{"compound": "orthorhombic Pt₅AgZn₆", "space_group": "No. 65", "method": "r2SCAN+SOC", "remark": "doubtful: it includes the strain energy of another functional's geometry", "ΔE_f [eV per atom]": -0.50}
{"compound": "CaPtIn5", "space_group": "P4/mmm", "system": "Zn substituting for Pt, 1 in 4", "method": "r2SCAN+rVV10", "ΔE_sub [eV]": 2.06}
{"compound": "BaPd2GeAs", "space_group": "I4/mmm", "system": "(100) surface, 6.6 Å film", "method": "GGA-PBEsol", "surface energy γ [J/m^2]": 1.03}
{"compound": "tetragonal YAg₂Al₂ (1 1 0) surface", "space_group": "No. 129", "system": "6.4 Å film", "method": "r²SCAN", "work function φ [eV]": 3.94}
{"compound": "tetragonal PtNi₃Ge₂", "space_group": "No. 99", "system": "gallium replacing germanium (next to 5 Ni and 4 Pt), 1 in 8", "method": "r²SCAN", "electronic DOS in a window of about ±0.4 eV centered on the Fermi energy [states/eV per atom]": 0.263}
{"compound": "orthorhombic Fe₂Rh₂Pt₅ (0 1 0) surface", "space_group": "No. 69", "system": "11.4 Å film", "method": "PBEsol+DMFT", "highest long-lived on-site d-electron moment in the paramagnetic (PM) phase [μ_B]": 2.840, "largest equal-time local magnetic moment of any d shell [μ_B]": 3.008}
{"compound": "Ga2Al10AsP7Sb4", "space_group": "Cm", "method": "optPBE-vdW", "volume per atom [Å³/atom]": 24.2}
{"compound": "orthorhombic Mg₂GeO₄", "space_group": "No. 55", "method": "MS-PBEl", "ΔE_f [eV per atom]": -2.25}
{"compound": "rhombohedral SrNiGe₂", "space_group": "No. 166", "system": "neutral strontium vacancy, 32-atom cell, from the pure elements", "method": "GGA-PBEsol", "E_form [eV]": 2.97}
{"compound": "orthorhombic VSe", "space_group": "No. 63", "system": "gold replacing vanadium, 1 in 16", "method": "WC", "remark": "doubtful: the moment doesn't fit the electron count, so bands are partly filled on this k-mesh", "M_tot per cell [μ_B]": 2.95, "maximum local spin moment [μ_B]": 2.226}
{"compound": "tetragonal MgLaSn", "space_group": "No. 139", "method": "GGA-PBEsol", "single-crystal elastic constant C33 [GPa]": 112.0, "single-crystal elastic constant C44 [GPa]": 25.02, "ν (Hill average)": 0.241, "longitudinal sound speed in the polycrystalline material [km/s]": 4.235, "polycrystalline transverse sound velocity [km/s]": 2.474, "Debye temperature (elastic) [K]": 269.3}
{"compound": "orthorhombic Hf₃InN", "space_group": "No. 63", "method": "r²SCAN", "electronic DOS in a window of about ±0.4 eV centered on the Fermi energy [states/eV per atom]": 0.464}